Computed values

Task: estimate the PBEsol result for trigonal mercury cadmium sulfide HgCdS<sub>2</sub> (space group P3m1, #156).
Answer: formation energy -0.39 eV/atom

Task: estimate the PET-OMat-S (machine-learned potential) result for BeZn3S2Se2 (space group Amm2).
Answer: formation energy -0.77 eV/atom

Task: estimate the PET-OMat-S (machine-learned potential) result for tetragonal zirconium cobalt bismuth antimonide Zr<sub>2</sub>Co<sub>2</sub>BiSb (space group P-4m2, #115) (superlattice period 1 + 1).
Answer: formation energy -0.58 eV/atom

Q: What does SevenNet-l3i5 (machine-learned potential) give for orthorhombic intermetallic VPd<sub>5</sub> (space group Cmmm, #65)?
A: The formation energy is -0.19 eV/atom.

Q: What does TM give for GaSi2Ge (space group R3m) (remark: doubtful: it includes the strain energy of another functional's geometry)?
A: The formation energy is 0.28 eV/atom.

As measured, CdAs2 (tetragonal, I4122) has a formation enthalpy of -0.0605 eV/atom (298 K).
Q: What does HSE06 give for tetragonal cadmium diarsenide (CdAs<sub>2</sub>) (space group P4<sub>3</sub>2<sub>1</sub>2, #96)?
A: The formation energy is -0.17 eV/atom.

Task: estimate the LDA result for Pb2HgZn3O6 (space group P3m1).
Answer: formation energy -1.22 eV/atom

Q: What does r2SCAN give for orthorhombic PdSn?
A: The formation energy is -0.51 eV/atom.

Task: estimate the SevenNet-l3i5 (machine-learned potential) result for rhombohedral barium lanthanum oxide Ba<sub>3</sub>La<sub>4</sub>O<sub>9</sub> (space group R3, #146).
Answer: formation energy -3.07 eV/atom

Q: What does r²SCAN+D3(BJ) give for TiSn2S3Se3 (space group P3m1)?
A: The formation energy is -0.79 eV/atom.

Experimentally, Na2S (Fm-3m) has a formation enthalpy of -373.2 kJ/mol (298 K).
Task: estimate the r2SCAN result for anticotunnite sodium monosulfide.
Answer: formation energy -1.25 eV/atom

Q: What does LDA give for hexagonal tantalum silicide TaSi (space group P-6m2, #187)?
A: The formation energy is -0.32 eV/atom.

Task: estimate the vdW-DF2 result for rhombohedral Ga<sub>2</sub>B<sub>2</sub>As<sub>3</sub>Sb (space group R3m, #160).
Answer: formation energy 0.10 eV/atom

Task: estimate the PBEsol+D3(BJ) result for tetragonal gallium aluminum phosphide GaAlP<sub>2</sub> (space group P-4m2, #115).
Answer: formation energy -0.43 eV/atom

Task: estimate the MACE-MPA-0 (machine-learned potential) result for hexagonal scandium indium selenide ScInSe<sub>2</sub> (space group P6<sub>3</sub>/mmc, #194).
Answer: formation energy -1.20 eV/atom

Task: estimate the r²SCAN+D3(BJ) result for orthorhombic copper zinc vanadium oxide CuZnVO<sub>4</sub> (space group Cmcm, #63).
Answer: formation energy -1.84 eV/atom

Task: estimate the AM05 result for rhombohedral Ge<sub>3</sub>Si<sub>7</sub> (space group R3m, #160).
Answer: formation energy 0.02 eV/atom

Task: estimate the RPA@PBEsol result for tetragonal intermetallic MnPdNi<sub>2</sub> (space group P4/mmm, #123) (remark: doubtful: it includes the strain energy of another functional's geometry).
Answer: formation energy -0.19 eV/atom

Task: estimate the PET-OMat-S (machine-learned potential) result for trigonal InGa<sub>3</sub>Sb<sub>3</sub>As (space group P3m1, #156).
Answer: formation energy -0.13 eV/atom

Task: estimate the r²SCAN+SOC result for GaAl3N2As2 (space group P3m1).
Answer: formation energy -0.47 eV/atom

Q: What does r2SCAN give for monoclinic SrAuSi<sub>2</sub>P<sub>3</sub> (space group P2<sub>1</sub>/m, #11)?
A: The formation energy is -0.51 eV/atom.

Task: estimate the r²SCAN-L result for monoclinic magnesium mercury telluride MgHgTe<sub>2</sub> (space group C2/m, #12).
Answer: formation energy -0.46 eV/atom

Q: What does MACE-MPA-0+D3(BJ) (machine-learned potential) give for tetragonal barium strontium titanium oxide BaSr<sub>2</sub>Ti<sub>3</sub>O<sub>9</sub> (space group P4/mmm, #123)?
A: The formation energy is -3.36 eV/atom.

Task: estimate the MACE-MPA-0+D3(BJ) (machine-learned potential) result for dry ice (carbon dioxide).
Answer: formation energy -1.52 eV/atom